Computed values

PBEsol predicts that HfSiO4 (hafnium silicate) [C2/c] has a m_h* (harmonic average over directions) of 2.071 m_0.
PBE gives Li2SrSnS4 [I-42m] (-1.2% uniaxial deformation along [100]) (remark: doubtful) an effective mass of electrons of 0.65 m_0.
PBE predicts that MnFeCo2Pt2Ni2 [P4/mmm] has an a-axis lattice constant of 3.776 Å, a lattice constant c of 14.12 Å, a volumetric mass density of 12.14 g/cm³, a mean nearest-neighbor separation of 2.523 Å, a distance from manganese to the closest atom in its first coordination shell of 2.530 Å and a maximum distance from Mn to its first-shell neighbors of 2.682 Å.
PBEsol predicts that CdCrS2 [R3m] has a mean atomic volume of 22.2 Å³/atom.